DFT results

[rev-vdW-DF2] SiOH adsorbed on Ru(0001): net atoms-in-molecules (AIM) charge of the adsorbate = 0.48 e, ΔWF on adsorption, 1.02 nm² per adsorbate = -0.29 eV, highest harmonic vibrational frequency of the adsorbate = 3712 cm⁻¹
[rev-vdW-DF2] MoCl4 on Zn/Mo(110) at an Zn precoverage of 14.3 atoms/nm², simulation cell of 1.12 nm² in the surface plane: net atoms-in-molecules (AIM) charge of the adsorbate = -1.20 e, ΔWF on adsorption = 0.42 eV, highest harmonic vibrational frequency of the adsorbate = 275 cm⁻¹